formula & case & functional & remark & XPS chemical shift of Hf 4f7/2 from the substrate component [eV] \\
\hline
hydroxylated monoclinic HfO$_{2}$($\bar{1}$11) surface (2.3 terminal OH/nm², 2.3 bridging OH/nm²) & surface Hf atom (bonded to 7 O; 1.6 Å below the adsorbate-free surface's top heavy atom) beside intact adsorbed aniline, adsorbate coverage of 0.76 per nm² & HSE06 ΔSCF on r2SCAN+rVV10 geometries & its lab check passed, but had no case like this; less sure for a transition metal in a compound & 0.32 \\